Computed values

Crystal, Symmetry, System, Method, Remark, Surface energy [J/m2]
Fe₈Pt, #139, "(100) facet, 12.8 Å thin film", HSE06, doubtful: it includes the strain energy of another functional's geometry, 1.96